formula  space group  system  method  remark  reorganization energy in charge state 0, from the optimized geometry of charge state -1 [eV]  Huang-Rhys parameter for charge state 0, from the relaxed geometry of charge state -1  1D effective phonon energy ħΩ, charge 0, 0/-1 CCD [meV]  reorganization energy in charge state -1, from the optimized geometry of charge state 0 [eV]  Huang-Rhys parameter for charge state -1, from the relaxed geometry of charge state 0  1D effective phonon energy ħΩ, charge -1, 0/-1 CCD [meV]
monoclinic HfO2  #14  substitutional barium impurity at the hafnium site complexed with a vacancy on the oxygen sublattice, on the O site with 3 Hf neighbours at a mean 2.08 Å, net spin 0 μB at charge 0 and 1 μB at charge -1  HISS  such values missed their lab check  1.40  53  22  1.45  49  26
α-Al2O3  R-3c  vanadium (V, which isn't a vacancy) on Al's site, net spin 2 μB at charge 0 and 3 μB at charge -1  HISS  such values missed their lab check  1.23  13  85  1.23  14  83